First-principles data

Calculations on a (001)-oriented surface of orthorhombic TiLaGe2 (#63) (8.3 Å film) with DFT-PBEsol yield an E_surf of 1.44 J/m².
Calculations on a (010)-oriented surface of orthorhombic LiBC5 (#38) (7.6 Å film) with PET-OMAD-S (machine-learned potential) yield an E_surf of 3.58 J/m².
Calculations on a (100)-oriented surface of tetragonal AuSrSi3 (#107) (6.6 Å film) with DFT-r2SCAN yield an E_surf of 0.79 J/m².
With DFT-PBEsol, we obtain for a (11-20)-oriented surface of hexagonal Co3Fe (#187) (7.4 Å film) an E_surf of 2.75 J/m².
Calculations on a (001)-oriented surface of orthorhombic MoW2Si6 (#21) (13.1 Å film) with PET-MAD-S 1.6 (machine-learned potential) yield an E_surf of 1.87 J/m².
Calculations on a (11-20)-oriented surface of rhombohedral HfSiC2 (#160) (4.9 Å film) with DFT (LDA) (remark: doubtful: it includes the strain energy of another functional's geometry) yield an E_surf of 2.24 J/m².
With MACE-MPA-0 (machine-learned potential), we obtain for a (100)-oriented surface of orthorhombic ZrHfO4 (#59) (3.6 Å film) an E_surf of 0.82 J/m².
Calculations on a (100)-oriented surface of tetragonal Al2Pt (#140) (6.1 Å film) with PET-MAD-S 1.6 (machine-learned potential) yield an E_surf of 1.65 J/m².